{"formula": "Cs2PbV2O7", "sg": "R-3m", "xc": "r2SCAN shifted to the HSE06 gap", "refractive index perpendicular to the c axis at 589 nm": 1.96, "c-axis refractive index at 589 nm": 1.85}
{"formula": "LaAuSb", "sg": "P6_3/mmc, No. 194", "xc": "r2SCAN+rVV10", "ρλ product along the least favorable axis [×10⁻¹⁶ Ω m²]": 589}
{"formula": "Y4SiSe3", "sg": "Pm-3m, No. 221", "xc": "DFT (r2SCAN)", "ε_2^inter(0.5 eV)": 25, "ε_2^inter(0.75 eV)": 15, "ε_2^inter(1 eV)": 4.4, "ε_2^inter(1.25 eV)": 6.2, "ε_2^inter(1.5 eV)": 5.8, "ε_2^inter(2 eV)": 5.9}
{"formula": "Y3Mg3IrCuAu", "sg": "P-6, No. 174", "xc": "DFT (r2SCAN)", "mean Bader atomic volume of yttrium [Å^3]": 16.9, "mean Bader atomic volume of magnesium [Å^3]": 8.2, "mean Bader atomic volume of iridium [Å^3]": 39.9, "mean Bader atomic volume of copper [Å^3]": 39.3, "mean Bader atomic volume of gold [Å^3]": 38.9}